formula, space group, case, theory, remark, result
cubic CoV, #221, -, MACE-MPA-0 (machine-learned potential), without LO-TO splitting, ω_max(Γ) 173 cm⁻¹
Al5P4As, Imm2, -, r2SCAN+D3(BJ), -, calculated band gap Eg 1.8 eV
orthorhombic La₃BiAs₂, #71, -, GGA-PBEsol, -, bulk modulus 64 GPa
tetragonal Ba₂TaSnO₆, #123, at 8 GPa, HSE, -, calculated band gap Eg 0.0 eV
tetragonal Rh₅Au, #123, -, PET-OMat-S (machine-learned potential), -, cell volume per atom 15 Å³ per atom
hexagonal BiHBr₂, #194, -, HSE06+D3, -, cell volume per atom 24 Å³ per atom
orthorhombic HfTiCN, #31, -, GGA-PBEsol, -, cell volume per atom 11 Å³ per atom
MgCd4Se5, R3m, -1.2% biaxial strain in the (0001) plane, DFT-LDA, -, elastic strain energy 2.274 meV per atom; average in-plane stress (tensile positive) -1.113 GPa
triclinic Ge₄RuP₄, #1, -1.5% biaxial strain in the (001) plane, GGA-PBEsol, -, cell volume per atom 18 Å³ per atom
tetragonal Pd₃Mg, #139, -, GGA-PBEsol, -, N(E) within ~0.2 eV of EF 0.712 states/eV per atom; average vF 2.683 10⁵ m/s
tetragonal BeCN₂, #119, at 2.5 GPa, evGW0@PBEsol, -, calculated lowest direct bandgap 6.404 eV
rhombohedral NaGaIn₂Br₆, #148, on the lattice of NaGaIn2Cl6, r²SCAN, -, calculated band gap Eg 1.7 eV
monoclinic Cs₂BaCd₂O₄, #12, -, GGA-PBEsol, -, lowest zone-center optical phonon frequency (negative if imaginary) 44.08 cm⁻¹; direction-averaged optical dielectric constant 4.103; mean long-wavelength refractive index 2.026
tetragonal NaLuO₂, #141, -, r²SCAN, -, density 7.484 g/cm^3; mean nearest-neighbour (NN) spacing 2.244 Å; a 4.531 Å; c-axis lattice parameter 9.941 Å; average of the 6 shortest interatomic distances from the Lu site 2.264 Å
ZnTiO3, Cmc21, +1.5% uniaxial strain along [010], r²SCAN, without LO-TO splitting, ω_max(Γ) 771 cm⁻¹
tetragonal ZrHfGe₂Sb₂, #99, on the lattice of ZrNbGe2Sb2, GGA-PBEsol, -, "N(E) within ~0.2 eV of EF 0.323 states/eV per atom; direction-averaged Drude plasma frequency 4.524 eV; ħω_p,ab 5.255 eV; directionally averaged resistivity–mean free path product 17.82 10⁻¹⁶ Ω m²; in-plane ρ0 × λ (⊥ c) 13.23 10⁻¹⁶ Ω m²"